According to r²SCAN, Os-189 Mossbauer data on Rb2BaOsO6 (space group R-3, No. 148) has an Os quadrupole coupling constant of 0.03 mm/s, a V_zz at the Os nucleus of 0.039 ×10²¹ V/m² and an Os-site field-gradient asymmetry parameter of 0.00.
At the r²SCAN level, Os-189 Mossbauer data on Sc8OsAg2 (space group C2/m, No. 12) shows an Os quadrupole coupling constant of -13.33 mm/s, a V_zz at the Os nucleus of -18.7 ×10²¹ V/m² and an Os-site field-gradient asymmetry parameter of 0.57.
According to r²SCAN, Os-189 Mossbauer data on UOs4B4 (space group I41/acd, No. 142) has an Os quadrupole coupling constant of 8.08 mm/s, a V_zz at the Os nucleus of 11.3 ×10²¹ V/m² and an Os-site field-gradient asymmetry parameter of 0.49.
At the r²SCAN level, Os-189 Mossbauer data on skutterudite PrOs4P12 shows an Os quadrupole coupling constant of 13.70 mm/s, a V_zz at the Os nucleus of 19.2 ×10²¹ V/m² and an Os-site field-gradient asymmetry parameter of 0.00.
According to r²SCAN, Os-189 Mossbauer data on Cs3KOs2O8 (space group P-3m1, No. 164) has an Os quadrupole coupling constant of -1.16 mm/s, a V_zz at the Os nucleus of -1.62 ×10²¹ V/m² and an Os-site field-gradient asymmetry parameter of 0.01.
According to r²SCAN, Os-189 Mossbauer data on HoOs2Si2 (space group I4/mmm, No. 139) has an Os quadrupole coupling constant of 12.77 mm/s, a V_zz at the Os nucleus of 17.9 ×10²¹ V/m² and an Os-site field-gradient asymmetry parameter of 0.00.
At the r²SCAN level, the 189Os Mössbauer spectrum of NaAgOsCl6 (space group P-31c) shows an Os quadrupole coupling constant of 25.52 mm/s, a V_zz at the Os nucleus of 35.8 ×10²¹ V/m² and an Os-site field-gradient asymmetry parameter of 0.12.
According to r²SCAN, the 189Os Mössbauer spectrum of CsOsO4 (space group I41/a) has an Os quadrupole coupling constant of -9.11 mm/s, a V_zz at the Os nucleus of -12.8 ×10²¹ V/m² and an Os-site field-gradient asymmetry parameter of 0.00.
According to r²SCAN, the 189Os Mössbauer spectrum of Ba4NiOs2O12 (space group R-3m) has an Os quadrupole coupling constant of -4.13 mm/s, a V_zz at the Os nucleus of -5.80 ×10²¹ V/m² and an Os-site field-gradient asymmetry parameter of 0.00.
According to r²SCAN, the 189Os Mössbauer spectrum of K3Sr2OsO6 (space group C2/m) has an Os quadrupole coupling constant of -0.68 mm/s, a V_zz at the Os nucleus of -0.96 ×10²¹ V/m² and an Os-site field-gradient asymmetry parameter of 0.58.
At the r²SCAN level, Os-189 Mossbauer data on Rb2Pu3OsO12 (space group P-1, No. 2) shows an Os quadrupole coupling constant of 10.12 mm/s, a V_zz at the Os nucleus of 14.2 ×10²¹ V/m² and an Os-site field-gradient asymmetry parameter of 0.32.
At the r²SCAN level, Os-189 Mossbauer data on Ti8Mo2Os (space group C2/m, No. 12) shows an Os quadrupole coupling constant of 5.90 mm/s, a V_zz at the Os nucleus of 8.28 ×10²¹ V/m² and an Os-site field-gradient asymmetry parameter of 0.59.
At the r²SCAN level, Os-189 Mossbauer data on U2OsAl3 (space group P63/mmc, No. 194) shows an Os quadrupole coupling constant of 5.82 mm/s, a V_zz at the Os nucleus of 8.18 ×10²¹ V/m² and an Os-site field-gradient asymmetry parameter of 0.00.
At the r2SCAN+rVV10 level, the 189Os Mössbauer spectrum of NaLiOsBr6 (space group P-31c) shows an Os quadrupole coupling constant of 25.23 mm/s, a V_zz at the Os nucleus of 35.4 ×10²¹ V/m² and an Os-site field-gradient asymmetry parameter of 0.07.
At the r²SCAN level, Ru-99 Mossbauer data on BaLa2Ru (space group R3m, No. 160) shows a Ru quadrupole coupling constant of -0.37 mm/s, a V_zz at the Ru nucleus of -4.75 ×10²¹ V/m² and a Ru-site field-gradient asymmetry parameter of 0.00.
At the r2SCAN+rVV10 level, the 189Os Mössbauer spectrum of KOsONCl5 (space group P21/m) shows an Os quadrupole coupling constant of -19.63 mm/s, a V_zz at the Os nucleus of -27.6 ×10²¹ V/m² and an Os-site field-gradient asymmetry parameter of 0.01.
At the r²SCAN level, Os-189 Mossbauer data on NaCuOsO5 (space group C2/c, No. 15) shows an Os quadrupole coupling constant of 26.61 mm/s, a V_zz at the Os nucleus of 37.4 ×10²¹ V/m² and an Os-site field-gradient asymmetry parameter of 0.19.
According to r2SCAN+rVV10, Sb-121 Mossbauer data on La6PdSb2 (space group P-62m, No. 189) has a Sb quadrupole coupling constant of -0.37 mm/s, a V_zz at the Sb nucleus of 0.85 ×10²¹ V/m² and a Sb-site field-gradient asymmetry parameter of 0.40.
According to r²SCAN, Os-189 Mossbauer data on Gd3OsO7 (space group Amm2, No. 38) has an Os quadrupole coupling constant of 8.33 mm/s, a V_zz at the Os nucleus of 11.7 ×10²¹ V/m² and an Os-site field-gradient asymmetry parameter of 0.59.
At the r²SCAN level, Os-189 Mossbauer data on Th7Os3 (space group P63mc, No. 186) shows an Os quadrupole coupling constant of 15.98 mm/s, a V_zz at the Os nucleus of 22.4 ×10²¹ V/m² and an Os-site field-gradient asymmetry parameter of 0.90.
According to r²SCAN, Os-189 Mossbauer data on skutterudite NdOs4Sb12 has an Os quadrupole coupling constant of 10.01 mm/s, a V_zz at the Os nucleus of 14.1 ×10²¹ V/m² and an Os-site field-gradient asymmetry parameter of 0.00.
At the r²SCAN level, Os-189 Mossbauer data on BiAlOsO6 (space group P312, No. 149) shows an Os quadrupole coupling constant of -6.54 mm/s, a V_zz at the Os nucleus of -9.18 ×10²¹ V/m² and an Os-site field-gradient asymmetry parameter of 0.72.
At the r²SCAN level, Os-189 Mossbauer data on Yb2MgOsO6 (space group R-3, No. 148) shows an Os quadrupole coupling constant of -4.82 mm/s, a V_zz at the Os nucleus of -6.77 ×10²¹ V/m² and an Os-site field-gradient asymmetry parameter of 0.03.
According to r²SCAN, the 189Os Mössbauer spectrum of Na3Ca2OsO6 (space group C2/m) has an Os quadrupole coupling constant of -2.72 mm/s, a V_zz at the Os nucleus of -3.82 ×10²¹ V/m² and an Os-site field-gradient asymmetry parameter of 0.07.